We ran PBEsol on HSE06 geometries on platinum at an interstitial site in beta-silicon nitride (P6₃/m, hexagonal) (charge -1, spin 1/2, about C3h symmetry, nucleus: N with 3 Si at 1.72 to 1.76 Å, 2.93 Å from the atom with the most spin, mean of 6 alike) (remark: this charge is never the stable one) and found that its ¹⁴N isotropic hyperfine coupling constant is 4.95 MHz, its dipolar hyperfine coupling T of ¹⁴N (A∥ = A_iso + 2T) is 1.50 MHz, its ¹⁴N quadrupole coupling constant e²qQ/h is -2.10 MHz and its N↑ − N↓ in the atom's Voronoi cell is 0.033 electrons.